formula  symmetry  system  functional  result
LaGa2  P6/mmm  -  LDA  DOS near E<sub>F</sub> (about ±0.4 eV) 0.542 states/eV per atom
Nb<sub>3</sub>S<sub>2</sub>O<sub>2</sub>  Pm, monoclinic  P<sub>S</sub> center (site 3 of 4), 12.5% P substitution  PBEsol  DOS near E<sub>F</sub> (about ±0.4 eV) 0.416 states/eV per atom
Sn<sub>4</sub>Pt  C2/c, monoclinic  -  r²SCAN  DOS near E<sub>F</sub> (about ±0.4 eV) 0.325 states/eV per atom
Ba2ZrNbO6  Fm-3m  neutral O vacancy, 30-atom cell  PBE  DOS near E<sub>F</sub> (about ±0.4 eV) 0.295 states/eV per atom
Ni8Al4Bi3Sb  Cm  -  r²SCAN  DOS near E<sub>F</sub> (about ±0.4 eV) 0.423 states/eV per atom
RuTiO<sub>4</sub>  P-42<sub>1</sub>m, tetragonal  -  WC  DOS near E<sub>F</sub> (about ±0.4 eV) 0.520 states/eV per atom
VTiO<sub>4</sub>  Cmmm, orthorhombic  -  PBE  DOS near E<sub>F</sub> (about ±0.4 eV) 0.418 states/eV per atom; spin polarisation of the electronic states near the Fermi level 93.84 %; maximum site-projected spin moment 0.914 μ_B
Nb<sub>3</sub>HfC<sub>4</sub>  R-3m, rhombohedral  V<sub>C</sub><sup>0</sup> center (next to 6 Nb), calculated in a cell of 32 atoms  r²SCAN  DOS near E<sub>F</sub> (about ±0.4 eV) 0.302 states/eV per atom
W<sub>3</sub>Ti<sub>3</sub>Sb<sub>2</sub>  R32, rhombohedral  -  r²SCAN  DOS near E<sub>F</sub> (about ±0.4 eV) 0.489 states/eV per atom
Pb<sub>3</sub>C<sub>2</sub>Ge  P3m1, trigonal  -  r²SCAN  DOS near E<sub>F</sub> (about ±0.4 eV) 0.218 states/eV per atom
Ni<sub>2</sub>AsSb  P-6m2, hexagonal  V<sub>As</sub><sup>0</sup> center, calculated in a cell of 32 atoms  r²SCAN  DOS near E<sub>F</sub> (about ±0.4 eV) 0.539 states/eV per atom
InBNSb  R3m, rhombohedral  V<sub>N</sub><sup>0</sup> center, calculated in a cell of 28 atoms  optB88-vdW  DOS near E<sub>F</sub> (about ±0.4 eV) 0.152 states/eV per atom